Electrons in BaCa2S3 in P-3m1 was studied in r2SCAN with spin–orbit coupling, where its Seebeck coefficient at 900 K and a carrier concentration of 1e+18 cm⁻³ equals -648 μV K⁻¹, its Seebeck coefficient at 900 K and a carrier concentration of 1e+19 cm⁻³ equals -450 μV K⁻¹, its Seebeck coefficient at 900 K and a carrier concentration of 1e+20 cm⁻³ equals -256 μV K⁻¹ and its Seebeck coefficient at 900 K and a carrier concentration of 1e+21 cm⁻³ equals -91 μV K⁻¹.
Mobile holes (h⁺) in In3SbS6 in P21/m, monoclinic was studied in r2SCAN with spin–orbit coupling, where its Seebeck coefficient at 900 K and a carrier concentration of 1e+18 cm⁻³ equals 751 μV K⁻¹, its Seebeck coefficient at 900 K and a carrier concentration of 1e+19 cm⁻³ equals 553 μV K⁻¹, its Seebeck coefficient at 900 K and a carrier concentration of 1e+20 cm⁻³ equals 355 μV K⁻¹ and its Seebeck coefficient at 900 K and a carrier concentration of 1e+21 cm⁻³ equals 167 μV K⁻¹.
Electrons in Mg(BF4)F in C2/c was studied in HSE06 with spin–orbit coupling, where its Seebeck coefficient at 900 K and a carrier concentration of 1e+18 cm⁻³ equals -573 μV K⁻¹, its Seebeck coefficient at 900 K and a carrier concentration of 1e+19 cm⁻³ equals -376 μV K⁻¹ and its Seebeck coefficient at 900 K and a carrier concentration of 1e+20 cm⁻³ equals -188 μV K⁻¹.
Mobile holes (h⁺) in ZnMg2O3 in Cmc21, orthorhombic was studied in HSE06 with spin–orbit coupling, where its Seebeck coefficient at 900 K and a carrier concentration of 1e+18 cm⁻³ equals 864 μV K⁻¹, its Seebeck coefficient at 900 K and a carrier concentration of 1e+19 cm⁻³ equals 666 μV K⁻¹, its Seebeck coefficient at 900 K and a carrier concentration of 1e+20 cm⁻³ equals 469 μV K⁻¹ and its Seebeck coefficient at 900 K and a carrier concentration of 1e+21 cm⁻³ equals 278 μV K⁻¹.
Within r2SCAN with spin–orbit coupling, electrons as charge carriers in Sr6CaHfB6O18 in R-3, rhombohedral is found to have a Seebeck coefficient at 900 K and a carrier concentration of 1e+18 cm⁻³ of -719 μV K⁻¹, a Seebeck coefficient at 900 K and a carrier concentration of 1e+19 cm⁻³ of -521 μV K⁻¹, a Seebeck coefficient at 900 K and a carrier concentration of 1e+20 cm⁻³ of -325 μV K⁻¹ and a Seebeck coefficient at 900 K and a carrier concentration of 1e+21 cm⁻³ of -140 μV K⁻¹.
Electrons as charge carriers in Na5H7Se4O18 in P-1, triclinic was studied in r2SCAN with spin–orbit coupling, where its Seebeck coefficient at 900 K and a carrier concentration of 1e+18 cm⁻³ equals -571 μV K⁻¹, its Seebeck coefficient at 900 K and a carrier concentration of 1e+19 cm⁻³ equals -374 μV K⁻¹, its Seebeck coefficient at 900 K and a carrier concentration of 1e+20 cm⁻³ equals -186 μV K⁻¹ and its Seebeck coefficient at 900 K and a carrier concentration of 1e+21 cm⁻³ equals -47 μV K⁻¹.
Within r2SCAN with spin–orbit coupling, electrons as charge carriers in SnAlSe in R-3m, rhombohedral (remark: The undoped crystal's own electrons and holes change the coefficient by 10 μV/K or more up to 10²¹ per cm³ at 300 K, up to 10²¹ at 600 K and up to 10²¹ at 900 K, and the second set's often at heavier doping and lower temperature too. Those values, of which some even have their sign reversed, hang on the overlap, and on giving electrons and holes the same relaxation time. r2SCAN can close a real gap. HSE06 gives these bands no gap) is found to have a Seebeck coefficient at 900 K and a carrier concentration of 1e+18 cm⁻³ of -36 μV K⁻¹, a Seebeck coefficient at 900 K and a carrier concentration of 1e+19 cm⁻³ of -37 μV K⁻¹, a Seebeck coefficient at 900 K and a carrier concentration of 1e+20 cm⁻³ of -41 μV K⁻¹ and a Seebeck coefficient at 900 K and a carrier concentration of 1e+21 cm⁻³ of -65 μV K⁻¹.
Within r2SCAN with spin–orbit coupling, electrons as charge carriers in SnBe2GeP4 in I-4, tetragonal is found to have a Seebeck coefficient at 900 K and a carrier concentration of 1e+18 cm⁻³ of -622 μV K⁻¹, a Seebeck coefficient at 900 K and a carrier concentration of 1e+19 cm⁻³ of -434 μV K⁻¹, a Seebeck coefficient at 900 K and a carrier concentration of 1e+20 cm⁻³ of -250 μV K⁻¹ and a Seebeck coefficient at 900 K and a carrier concentration of 1e+21 cm⁻³ of -124 μV K⁻¹.
Within r2SCAN with spin–orbit coupling, electrons as charge carriers in strontium triarsenide in C2/m, monoclinic (remark: The undoped crystal's own electrons and holes change the coefficient by 10 μV/K or more up to 10²⁰ per cm³ at 300 K, up to 10²⁰ at 600 K and up to 10²⁰ at 900 K, and the second set's often at heavier doping and lower temperature too. Those values, of which some even have their sign reversed, hang on the overlap, and on giving electrons and holes the same relaxation time. r2SCAN can close a real gap) is found to have a Seebeck coefficient at 900 K and a carrier concentration of 1e+18 cm⁻³ of -8 μV K⁻¹, a Seebeck coefficient at 900 K and a carrier concentration of 1e+19 cm⁻³ of -10 μV K⁻¹, a Seebeck coefficient at 900 K and a carrier concentration of 1e+20 cm⁻³ of -34 μV K⁻¹ and a Seebeck coefficient at 900 K and a carrier concentration of 1e+21 cm⁻³ of -92 μV K⁻¹.
Within HSE06 with spin–orbit coupling, electrons in Ti3TeO8 in P1 is found to have a Seebeck coefficient at 900 K and a carrier concentration of 1e+18 cm⁻³ of -821 μV K⁻¹, a Seebeck coefficient at 900 K and a carrier concentration of 1e+19 cm⁻³ of -622 μV K⁻¹, a Seebeck coefficient at 900 K and a carrier concentration of 1e+20 cm⁻³ of -424 μV K⁻¹ and a Seebeck coefficient at 900 K and a carrier concentration of 1e+21 cm⁻³ of -226 μV K⁻¹.
Holes in BaSr2Te3 in P-3m1 was studied in r2SCAN with spin–orbit coupling, where its Seebeck coefficient at 900 K and a carrier concentration of 1e+18 cm⁻³ equals 616 μV K⁻¹, its Seebeck coefficient at 900 K and a carrier concentration of 1e+19 cm⁻³ equals 418 μV K⁻¹, its Seebeck coefficient at 900 K and a carrier concentration of 1e+20 cm⁻³ equals 227 μV K⁻¹ and its Seebeck coefficient at 900 K and a carrier concentration of 1e+21 cm⁻³ equals 80 μV K⁻¹.
Within r2SCAN with spin–orbit coupling, holes in cubic KCdF3 in Pm-3m is found to have a Seebeck coefficient at 900 K and a carrier concentration of 1e+18 cm⁻³ of 786 μV K⁻¹, a Seebeck coefficient at 900 K and a carrier concentration of 1e+19 cm⁻³ of 588 μV K⁻¹, a Seebeck coefficient at 900 K and a carrier concentration of 1e+20 cm⁻³ of 389 μV K⁻¹ and a Seebeck coefficient at 900 K and a carrier concentration of 1e+21 cm⁻³ of 191 μV K⁻¹.